DFT (r2SCAN) run on rhombohedral Sc2SiSe (R-3m) finished: average Sc Bader charge = 1.61 e, average Si Bader charge = -1.84 e, average Se Bader charge = -1.39 e
r²SCAN+rVV10 run on orthorhombic AuSnSe (gold tin selenide) (Pnma) finished: average Au Bader charge = -0.29 e, average Sn Bader charge = 0.95 e, average Se Bader charge = -0.65 e
DFT (r2SCAN) run on Sc4Co2Sn5 (P2/m) finished: average Sc Bader charge = 1.45 e, average Co Bader charge = -1.25 e, average Sn Bader charge = -0.66 e
r²SCAN+rVV10 run on triclinic C18H15N3O (P-1) finished: average C Bader charge = 0.24 e, average H Bader charge = 0.07 e, average O Bader charge = -1.25 e, average N Bader charge = -1.35 e
DFT (r2SCAN) run on hexagonal intermetallic Zr5GaSn3 (P63/mcm) finished: average Zr Bader charge = 1.16 e, average Ga Bader charge = -1.19 e, average Sn Bader charge = -1.53 e
DFT (r2SCAN) run on rhombohedral intermetallic V3Fe3Al2 (R3m) finished: average V Bader charge = 0.63 e, average Fe Bader charge = -1.64 e, average Al Bader charge = 1.51 e
DFT (r2SCAN) run on orthorhombic La2ScTaO7 (lanthanum scandium tantalum oxide) (Imma) finished: average La Bader charge = 2.16 e, average Sc Bader charge = 2.14 e, average Ta Bader charge = 3.04 e, average O Bader charge = -1.36 e
DFT (r2SCAN) run on Dy2PdGe6 (Cmce) finished: average Dy Bader charge = 1.58 e, average Pd Bader charge = -0.82 e, average Ge Bader charge = -0.39 e
DFT (r2SCAN) run on triclinic Sr3Si2B6O16 (P-1) finished: average Sr Bader charge = 1.69 e, average Si Bader charge = 3.33 e, average B Bader charge = 2.44 e, average O Bader charge = -1.65 e
r²SCAN+rVV10 run on monoclinic Ca3AsP (P21/c) finished: average Ca Bader charge = 1.39 e, average As Bader charge = -2.10 e, average P Bader charge = -2.08 e
r²SCAN+rVV10 run on orthorhombic Ba2Si2Te5 (Pna21) finished: average Ba Bader charge = 1.41 e, average Si Bader charge = 0.66 e, average Te Bader charge = -0.83 e
DFT (r2SCAN) run on rhombohedral Nb2AuC (niobium gold carbide) (R-3m) finished: average Nb Bader charge = 1.46 e, average Au Bader charge = -1.01 e, average C Bader charge = -1.91 e
DFT (r2SCAN) run on tetragonal intermetallic MgPd4Sn3 (I4/mmm) finished: average Mg Bader charge = 1.62 e, average Pd Bader charge = -0.73 e, average Sn Bader charge = 0.44 e
DFT (r2SCAN) run on monoclinic La2Fe2Si2B (C2/m) finished: average La Bader charge = 1.51 e, average Fe Bader charge = -0.38 e, average Si Bader charge = -0.70 e, average B Bader charge = -0.86 e
DFT (r2SCAN) run on rhombohedral intermetallic Sr3CaPd8 (R3m) finished: average Sr Bader charge = 1.33 e, average Ca Bader charge = 1.38 e, average Pd Bader charge = -0.67 e
r²SCAN+rVV10 run on monoclinic Ca5MgTe6 (calcium magnesium telluride) (C2/m) finished: average Ca Bader charge = 1.47 e, average Mg Bader charge = 1.65 e, average Te Bader charge = -1.50 e
DFT (r2SCAN) run on TaVMo2 (Pmma) finished: average Ta Bader charge = 0.52 e, average V Bader charge = 0.67 e, average Mo Bader charge = -0.60 e
DFT (r2SCAN) run on hexagonal intermetallic NbMnIr6 (P-6m2) finished: average Nb Bader charge = 1.63 e, average Mn Bader charge = 1.03 e, average Ir Bader charge = -0.44 e
DFT (r2SCAN) run on Mn10Ge3Si3 (P-62m) finished: average Mn Bader charge = 0.43 e, average Ge Bader charge = -0.73 e, average Si Bader charge = -0.70 e
DFT (r2SCAN) run on orthorhombic intermetallic Au4InGaSn2 (Imma) finished: average Au Bader charge = -0.75 e, average In Bader charge = 0.78 e, average Ga Bader charge = 0.63 e, average Sn Bader charge = 0.79 e
r²SCAN+rVV10 run on CsInI4 (P21/c) finished: average Cs Bader charge = 0.85 e, average In Bader charge = 1.13 e, average I Bader charge = -0.50 e
r²SCAN+U run on AgNi(SO4)2 (P-1) finished: average Ag Bader charge = 1.07 e, average Ni Bader charge = 1.50 e, average S Bader charge = 4.08 e, average O Bader charge = -1.34 e
r²SCAN+rVV10 run on trigonal RbLiPaBr6 (rubidium lithium protactinium bromide) (P-31c) finished: average Rb Bader charge = 0.87 e, average Li Bader charge = 0.91 e, average Pa Bader charge = 2.34 e, average Br Bader charge = -0.69 e
r²SCAN+U run on triclinic Ca2TiMoO6 (calcium titanium molybdenum oxide) (P-1) finished: average Ca Bader charge = 1.60 e, average Ti Bader charge = 2.37 e, average Mo Bader charge = 2.35 e, average O Bader charge = -1.32 e